Simulation summary

Si(111) terminated with one H per outermost Si atom, etch step (*Si)3SiH + HF(g) → (*Si)3SiF + H2(g) (HF replacing H), cell area 1.15 nm² / RPBE//r2SCAN+rVV10 (remark: not checked against measurements) / binding energy of the reactant on the surface before reaction (negative if bound) 0.03 eV / energy of reaction between the separated reactants and the separated products -0.85 eV / ΔE_rxn (separated reactants → adsorbed products, before desorption) -0.85 eV / ΔE_des of the gaseous product 0.00 eV
α-cristobalite SiO₂(101) surface with a single-silanol density of 4.9 nm⁻², reaction O-SiMe2(NMe2)* + H2O2 → O-SiMe(NMe2)(OMe)* + H2O (oxidant's insertion; following O-H* + SiMe2(NMe2)2 → O-SiMe2(NMe2)* + HNMe2; the grafted Si is bonded to one O of the surface), surface supercell of 1.63 nm² / r2SCAN+rVV10 (remark: not checked against measurements) / pre-reaction adsorption energy, negative when bound -0.70 eV / E(separated products) − E(separated reactants) -3.58 eV / energy of the separated products relative to the separated reactants, at the best site found -3.77 eV / ΔE_rxn from the separated reactants to the adsorbed products, prior to desorption -4.36 eV / energy of desorption of the gaseous product 0.78 eV
otherwise H-covered Si(001) with a (2×1) reconstruction, reaction Ge2H6(g) → GeH3* + GeH3* (dissociative adsorption; GeH3 goes to the Si atom and GeH3 to the Ge atom) at the two atoms of one dimer (bare Si and bare Ge), surface supercell of 2.36 nm² / rev-vdW-DF2//r2SCAN+rVV10 (remark: not checked against measurements) / pre-reaction adsorption energy, negative when bound -0.51 eV / E(product, best site found) − E(separated reactants) -2.17 eV
clean Ge(001)-2×1, reaction GeCl2(g) → GeCl2* (addition to dangling bonds; the Ge atom bridges the two sites) at the two atoms of one dimer (bare Ge and bare Ge), 2.56 nm² cell / r2SCAN+rVV10 (remark: not checked against measurements; one of the step's bonds has already formed) / pre-reaction adsorption energy, negative when bound -0.98 eV
(0001) surface of β-Si₃N₄ terminated by NH₂ (6.0 nm⁻²) and NH (6.0 nm⁻²), etch step (*N)2(*NH)Si(OCH3) + HF(g) → (*N)2(*NH)SiF + CH3OH(g) (HF replacing OCH3), in-plane cell area of 1.50 nm² / RPBE//r2SCAN+rVV10 (remark: not checked against measurements) / initial-state adsorption energy Ead (negative for binding) -0.35 eV / net energy change from isolated reactants to isolated products -0.87 eV / ΔE (separated reactants → adsorbed products) -0.85 eV / desorption energy E_des of the volatile product -0.02 eV
otherwise H-terminated 4H-SiC(0001̄) with bilayer steps, reaction SiH3CH3(g) → SiH2CH3* + H* (dissociative adsorption; SiH2CH3 goes to the C atom and H to the Si atom) at an atom of a step's edge and the lower terrace's nearest (bare Si and bare C), surface supercell of 2.62 nm² / r2SCAN+rVV10 (remark: not checked against measurements) / pre-reaction adsorption energy, negative when bound -0.60 eV / reaction energy relative to the separated reactants -2.66 eV / E(product, best site found) − E(separated reactants) -3.36 eV